| Formula | Symmetry | Theory | Remark | Result |
|---|---|---|---|---|
| TiNbAu | P4/nmm | HSE06 hybrid DFT | without LO-TO splitting | highest Γ-point phonon frequency 258 cm⁻¹ |
| Sr2LaAgF8 | I4/mmm | HSE06 hybrid DFT | - | formation energy per atom -3.69 eV/atom |